{"compound": "uranyl metavanadate", "space_group": "Pnma, No. 62", "method": "r2SCAN, of the electrons alone, at long wavelengths", "birefringence": 0.132, "refractive index": 2.100}
{"compound": "MgNaSb₂Y", "space_group": "P3m1, No. 156", "method": "r2SCAN, of the electrons alone, at long wavelengths", "birefringence": 0.121, "refractive index": 3.354}
{"compound": "S₆TiZr", "space_group": "Pm, No. 6", "method": "r2SCAN, of the electrons alone", "birefringence": 0.784, "refractive index": 2.868}
{"compound": "disodium tetrafluoroberyllate", "space_group": "R3̄, No. 148", "method": "r2SCAN, of the electrons alone, at long wavelengths", "birefringence": 0.004, "refractive index": 1.315}
{"compound": "VO2(OH)", "space_group": "C2", "method": "r2SCAN, of the electrons alone, at long wavelengths", "birefringence": 0.625, "refractive index": 2.344}
{"compound": "thorium nitride fluoride", "space_group": "R3̄m, No. 166", "method": "r2SCAN, of the electrons alone, at long wavelengths", "birefringence": 0.268, "refractive index": 2.220}
{"compound": "BC₂K₃N₂", "space_group": "Imm2, No. 44", "method": "r2SCAN, of the electrons alone, at long wavelengths", "birefringence": 0.490, "refractive index": 1.869}
{"compound": "Br₂HgLi₂S", "space_group": "Cmc2₁, No. 36", "method": "r2SCAN, of the electrons alone, at long wavelengths", "birefringence": 0.253, "refractive index": 1.889}
{"compound": "titanium azide trichloride", "space_group": "Cm, No. 8", "method": "r2SCAN, of the electrons alone, at long wavelengths", "birefringence": 0.259, "refractive index": 1.994}
{"compound": "Hg₂P₂Se₆", "space_group": "P1̄, No. 2", "method": "r2SCAN, of the electrons alone, at long wavelengths", "birefringence": 0.760, "refractive index": 2.740}
{"compound": "N₂SrZr", "space_group": "R3̄m, No. 166", "method": "r2SCAN, of the electrons alone, at long wavelengths", "birefringence": 0.205, "refractive index": 3.018}
{"compound": "C₂N₃Zn", "space_group": "P1̄, No. 2", "method": "r2SCAN, of the electrons alone", "birefringence": 0.554, "refractive index": 1.915}
{"compound": "RbPt2Se3", "space_group": "R-3m", "method": "r2SCAN, of the electrons alone, at long wavelengths", "birefringence": 1.189, "refractive index": 2.940}
{"compound": "BiHg2BeF7", "space_group": "Pc", "method": "HSE06, of the electrons alone, at long wavelengths", "birefringence": 0.288, "refractive index": 1.657}
{"compound": "Rb2AgBiBr6", "space_group": "I4/m", "method": "r2SCAN, of the electrons alone", "birefringence": 0.023, "refractive index": 2.089}
{"compound": "Li2Mg(CN2)2", "space_group": "P-3m1", "method": "HSE06, of the electrons alone, at long wavelengths", "birefringence": 0.448, "refractive index": 1.720}
{"compound": "LiAu(OH)2", "space_group": "Ibam", "method": "r2SCAN, of the electrons alone", "birefringence": 0.483, "refractive index": 2.032}
{"compound": "FO₇Ta₃", "space_group": "Pmma, No. 51", "method": "r2SCAN, of the electrons alone, at long wavelengths", "birefringence": 0.391, "refractive index": 2.137}
{"compound": "In₃P₃S₄Sn₄", "space_group": "R3m, No. 160", "method": "r2SCAN, of the electrons alone, at long wavelengths", "birefringence": 0.454, "refractive index": 4.077}
{"compound": "Cl₆LiTl₂Y", "space_group": "Fm3̄m, No. 225", "method": "r2SCAN, of the electrons alone, at long wavelengths", "birefringence": 0.000, "refractive index": 1.870}
{"compound": "monoclinic digallium trisulfide", "method": "r2SCAN, of the electrons alone", "birefringence": 0.052, "refractive index": 2.361, "expt.": "size of the birefringence = 0.0239 (β, monoclinic, single crystal)"}
{"compound": "O₂RbTl", "space_group": "R3̄m, No. 166", "method": "HSE06, of the electrons alone, at long wavelengths", "birefringence": 0.291, "refractive index": 2.070}
{"compound": "LiAsTe2", "space_group": "C2/c", "method": "r2SCAN, of the electrons alone, at long wavelengths", "birefringence": 1.102, "refractive index": 4.460}
{"compound": "CsLaTe₃Zn", "space_group": "Cmcm, No. 63", "method": "r2SCAN, of the electrons alone, at long wavelengths", "birefringence": 0.381, "refractive index": 2.415}